Calculated properties

With PBEsol, we obtain for a neutral Rh-on-Sn antisite (7-fold site) in Rh3Sn7 (Im-3m) (40-atom cell) an average DOS within approximately ±0.4 eV of the Fermi level of 0.390 states/eV per atom.
Calculations on a Ba dopant on an Y site (Ba_Y) (site 1 of 2) in cubic Y2O3 (site fraction 1/16) with r2SCAN yield a lattice parameter a of 10.70 angstrom, a ⟨d⟩ from the doped site to its 6 NNs of 2.580 angstrom and a ΔV_atom/V_atom of 2.566 %.
Calculations on InGa3PAs3 (R3m, No. 160) with PBEsol yield an enthalpy of formation of -0.27 eV atom⁻¹.
Calculations on the (100) surface of Sr3SiO (Pnma) (7.1 Å film) with r2SCAN yield an EA of 1.67 eV.
With PBEsol, we obtain for a slab cut parallel to the (10-10) plane of MgNi2In (~11 Å thick, indexed on the ordered crystal's axes) an average DOS within approximately ±0.2 eV of the Fermi level of 0.710 states/eV per atom.
With PET-MAD-S 1.6 (machine-learned potential), we obtain for Sc5RuAu4 (P4/mmm, No. 123) an enthalpy of formation of -0.84 eV atom⁻¹.
Calculations on MgScCuZn (F-43m, No. 216) with PBEsol yield an elastic tensor component C44 of 68.36 GPa, an isotropic Poisson ratio (VRH) of 0.265, a longitudinal wave speed cL in a polycrystal of 5.310 km/s, a shear sound speed (polycrystalline) of 3.003 km/s and a ΘD (elastic) of 391.8 K.
With AM05, we obtain for GaMgBi2 (P4/mmm, No. 123) (remark: doubtful: it includes the strain energy of another functional's geometry) a mixing energy relative to GaBi3 and GaMg3 in the Pm-3m structure of -57.46 meV/atom.
Calculations on a neutral La vacancy (V_La) (13-fold site) in La3Rh2C2N3 (I4/mmm, No. 139) (50-atom host supercell, chemical potentials taken from the elemental phases) with SevenNet-l3i5 (machine-learned potential) yield an E_form of 1.73 eV.
With rev-vdW-DF2, we obtain for neutral F in an interstitial position (F_i) in ordered NbAs0.5P0.5 (Pc, No. 7) (32-atom host supercell, chemical potentials taken from the elemental phases) (remark: doubtful: it includes the strain energy of another functional's geometry) an E_form of -0.90 eV.
With PBEsol, we obtain for the (0001) NiSn3 surface (P63/m, No. 176) (film 5.9 angstroms in thickness) a γ_surf of 0.58 J/m².
With HSE06, we obtain for a La dopant on an Y site (La_Y) (next to 6 S) in Y3SeS2 (P-3m1, No. 164) (site fraction 1/12) a substitutional energy of -0.27 eV.
With PBEsol, we obtain for the (100) Pd2CuIn surface (I4/mmm, No. 139) (film 6.1 angstroms in thickness) an electron work function of 4.52 eV.
With PBEsol+U, we obtain for a neutral Zn-on-Te antisite defect (Zn_Te) in CaZnTeO5 (C2/c, No. 15) (32 atoms per supercell) a net magnetic moment of the simulation cell (spin only) of 4 μ_B and a largest single-site spin moment (m_max) of 0.665 μ_B.
Calculations on neutral H in an interstitial position (H_i) in SrYGa (P4/nmm, No. 129) (24-atom host supercell, chemical potentials taken from the elemental phases) with r2SCAN (remark: doubtful: the cells may differ in a second way, such as a distortion that only some of them made, so their differences needn't come from the stated change) yield an E_form of -0.39 eV.
Calculations on the (10-10) Be2Re surface (P63/mmc, No. 194) (film 3.8 angstroms in thickness) with r2SCAN yield an average DOS within approximately ±0.2 eV of the Fermi level of 0.486 states/eV per atom.